[rSCAN] Re2Te3S, freestanding sheet: calculated bandgap = 0.00 eV
[PBE0@PBE] orthorhombic HfZrO4 (hafnium zirconium oxide) (Cmmm, No. 65): calculated bandgap = 6.47 eV
[HSE06] rhombohedral InAl3O6 (indium aluminum oxide) (R3, No. 146): calculated bandgap = 5.22 eV
[LDA] tetragonal RbLiPb2Cl6 (rubidium lithium lead chloride) (P4/mmm, No. 123): calculated bandgap = 1.38 eV